- antiperovskite MgCo3C (space group Pm-3m): r²SCAN imaginary dielectric function ε2 (interband only) at 3 eV 8.4, imaginary dielectric function ε2 (interband only) at 5 eV 5.7
- monoclinic BaPt2As2 (space group C2/m): r²SCAN imaginary dielectric function ε2 (interband only) at 0.5 eV 4.6, imaginary dielectric function ε2 (interband only) at 0.75 eV 10, imaginary dielectric function ε2 (interband only) at 1 eV 11, imaginary dielectric function ε2 (interband only) at 1.25 eV 16, imaginary dielectric function ε2 (interband only) at 1.5 eV 21, imaginary dielectric function ε2 (interband only) at 2 eV 16
- orthorhombic Ti2Mo4Si5 (space group Ibam): r²SCAN imaginary dielectric function ε2 (interband only) at 3 eV 18, imaginary dielectric function ε2 (interband only) at 5 eV 11
- orthorhombic Ca4RhSn8 (space group Pmm2): r²SCAN imaginary dielectric function ε2 (interband only) at 0.5 eV 111, imaginary dielectric function ε2 (interband only) at 0.75 eV 72, imaginary dielectric function ε2 (interband only) at 1 eV 50, imaginary dielectric function ε2 (interband only) at 1.25 eV 41, imaginary dielectric function ε2 (interband only) at 1.5 eV 26, imaginary dielectric function ε2 (interband only) at 2 eV 13
- RhNb3S6 (space group P-1): r²SCAN imaginary dielectric function ε2 (interband only) at 0.5 eV 42, imaginary dielectric function ε2 (interband only) at 0.75 eV 34, imaginary dielectric function ε2 (interband only) at 1 eV 26, imaginary dielectric function ε2 (interband only) at 1.25 eV 20, imaginary dielectric function ε2 (interband only) at 1.5 eV 18, imaginary dielectric function ε2 (interband only) at 2 eV 12
- orthorhombic La3Mg2Au3Sn (space group Amm2): r²SCAN imaginary dielectric function ε2 (interband only) at 0.5 eV 45, imaginary dielectric function ε2 (interband only) at 0.75 eV 37, imaginary dielectric function ε2 (interband only) at 1 eV 35, imaginary dielectric function ε2 (interband only) at 1.25 eV 33, imaginary dielectric function ε2 (interband only) at 1.5 eV 33, imaginary dielectric function ε2 (interband only) at 2 eV 20
- PdPt2Bi2 (space group R-3m): r²SCAN imaginary dielectric function ε2 (interband only) at 3 eV 12, imaginary dielectric function ε2 (interband only) at 5 eV 6.9
- orthorhombic LaAu2Al5 (space group Immm): r²SCAN imaginary dielectric function ε2 (interband only) at 0.5 eV 30, imaginary dielectric function ε2 (interband only) at 0.75 eV 41, imaginary dielectric function ε2 (interband only) at 1 eV 37, imaginary dielectric function ε2 (interband only) at 1.25 eV 30, imaginary dielectric function ε2 (interband only) at 1.5 eV 33, imaginary dielectric function ε2 (interband only) at 2 eV 32
- cubic MnFe7 (space group Im-3m): r²SCAN imaginary dielectric function ε2 (interband only) at 3 eV 15, imaginary dielectric function ε2 (interband only) at 5 eV 6.2
- monoclinic La2PtSn2 (space group C2/m): r²SCAN imaginary dielectric function ε2 (interband only) at 0.5 eV 41, imaginary dielectric function ε2 (interband only) at 0.75 eV 25, imaginary dielectric function ε2 (interband only) at 1 eV 21, imaginary dielectric function ε2 (interband only) at 1.25 eV 21, imaginary dielectric function ε2 (interband only) at 1.5 eV 19, imaginary dielectric function ε2 (interband only) at 2 eV 19
- tetragonal La2Pd3Zn4Ga (space group P-4m2): r²SCAN imaginary dielectric function ε2 (interband only) at 3 eV 8.2, imaginary dielectric function ε2 (interband only) at 5 eV 5.3
- tetragonal BaPt3Si (space group P4mm): r²SCAN imaginary dielectric function ε2 (interband only) at 0.5 eV 13, imaginary dielectric function ε2 (interband only) at 0.75 eV 29, imaginary dielectric function ε2 (interband only) at 1 eV 38, imaginary dielectric function ε2 (interband only) at 1.25 eV 39, imaginary dielectric function ε2 (interband only) at 1.5 eV 35, imaginary dielectric function ε2 (interband only) at 2 eV 20
- orthorhombic Y3Co3Si7 (space group Amm2): r²SCAN imaginary dielectric function ε2 (interband only) at 3 eV 13, imaginary dielectric function ε2 (interband only) at 5 eV 9.5
- tetragonal Ag3In (space group I4/mmm): r²SCAN imaginary dielectric function ε2 (interband only) at 3 eV 5.6, imaginary dielectric function ε2 (interband only) at 5 eV 3.3
- tetragonal Ba2GeBi5 (space group I4mm): r2SCAN+rVV10 imaginary dielectric function ε2 (interband only) at 3 eV 11, imaginary dielectric function ε2 (interband only) at 5 eV 5.9
- monoclinic La2Pt6Sb (space group C2/m): r²SCAN imaginary dielectric function ε2 (interband only) at 0.5 eV 57, imaginary dielectric function ε2 (interband only) at 0.75 eV 52, imaginary dielectric function ε2 (interband only) at 1 eV 38, imaginary dielectric function ε2 (interband only) at 1.25 eV 32, imaginary dielectric function ε2 (interband only) at 1.5 eV 25, imaginary dielectric function ε2 (interband only) at 2 eV 19
- HfNi9Ge2 (space group P4/mmm): r²SCAN imaginary dielectric function ε2 (interband only) at 0.5 eV 37, imaginary dielectric function ε2 (interband only) at 0.75 eV 48, imaginary dielectric function ε2 (interband only) at 1 eV 59, imaginary dielectric function ε2 (interband only) at 1.25 eV 50, imaginary dielectric function ε2 (interband only) at 1.5 eV 53, imaginary dielectric function ε2 (interband only) at 2 eV 25
- Ca2AgAu4Al3 (space group P-4m2): r²SCAN imaginary dielectric function ε2 (interband only) at 0.5 eV 96, imaginary dielectric function ε2 (interband only) at 0.75 eV 49, imaginary dielectric function ε2 (interband only) at 1 eV 31, imaginary dielectric function ε2 (interband only) at 1.25 eV 28, imaginary dielectric function ε2 (interband only) at 1.5 eV 25, imaginary dielectric function ε2 (interband only) at 2 eV 11
- trigonal Zr2PdAu3Al2 (space group P3m1): r²SCAN imaginary dielectric function ε2 (interband only) at 0.5 eV 35, imaginary dielectric function ε2 (interband only) at 0.75 eV 20, imaginary dielectric function ε2 (interband only) at 1 eV 24, imaginary dielectric function ε2 (interband only) at 1.25 eV 22, imaginary dielectric function ε2 (interband only) at 1.5 eV 15, imaginary dielectric function ε2 (interband only) at 2 eV 18
- orthorhombic Fe2Co (space group Cmcm): r²SCAN imaginary dielectric function ε2 (interband only) at 3 eV 18, imaginary dielectric function ε2 (interband only) at 5 eV 5.1
- rhombohedral Sc3Ni8Cu (space group R3m): r²SCAN imaginary dielectric function ε2 (interband only) at 3 eV 12, imaginary dielectric function ε2 (interband only) at 5 eV 8.2
- tetragonal TiNi6Ge (space group P4/mmm): r²SCAN imaginary dielectric function ε2 (interband only) at 3 eV 14, imaginary dielectric function ε2 (interband only) at 5 eV 8.8
- rhombohedral ScMgZn17 (space group R3m): r²SCAN imaginary dielectric function ε2 (interband only) at 3 eV 17, imaginary dielectric function ε2 (interband only) at 5 eV 3.5
- monoclinic Mg2Au6Sn (space group C2/m): r²SCAN imaginary dielectric function ε2 (interband only) at 0.5 eV 116, imaginary dielectric function ε2 (interband only) at 0.75 eV 69, imaginary dielectric function ε2 (interband only) at 1 eV 45, imaginary dielectric function ε2 (interband only) at 1.25 eV 31, imaginary dielectric function ε2 (interband only) at 1.5 eV 24, imaginary dielectric function ε2 (interband only) at 2 eV 16
- Ta2S8At (space group I422): r2SCAN+rVV10 imaginary dielectric function ε2 (interband only) at 3 eV 7.7, imaginary dielectric function ε2 (interband only) at 5 eV 7.0
- tetragonal LaYSi (space group P4/nmm): r²SCAN imaginary dielectric function ε2 (interband only) at 3 eV 14, imaginary dielectric function ε2 (interband only) at 5 eV 7.9
- WNi3Rh (space group P21/m): r²SCAN imaginary dielectric function ε2 (interband only) at 3 eV 28, imaginary dielectric function ε2 (interband only) at 5 eV 9.6
- hexagonal Zr6NiAl2 (space group P-62m): r²SCAN imaginary dielectric function ε2 (interband only) at 0.5 eV 50, imaginary dielectric function ε2 (interband only) at 0.75 eV 36, imaginary dielectric function ε2 (interband only) at 1 eV 23, imaginary dielectric function ε2 (interband only) at 1.25 eV 22, imaginary dielectric function ε2 (interband only) at 1.5 eV 24, imaginary dielectric function ε2 (interband only) at 2 eV 25
- La2Rh4Bi3 (space group Cmce): r²SCAN imaginary dielectric function ε2 (interband only) at 3 eV 14, imaginary dielectric function ε2 (interband only) at 5 eV 10
- tetragonal BiUTe (space group P4/nmm): r2SCAN+rVV10 imaginary dielectric function ε2 (interband only) at 3 eV 11, imaginary dielectric function ε2 (interband only) at 5 eV 11
- tetragonal Pt6CuIn (space group P4/mmm): r²SCAN imaginary dielectric function ε2 (interband only) at 3 eV 12, imaginary dielectric function ε2 (interband only) at 5 eV 5.2
- cubic Ca6Ga2NF (space group Fm-3m): r²SCAN imaginary dielectric function ε2 (interband only) at 3 eV 12, imaginary dielectric function ε2 (interband only) at 5 eV 5.4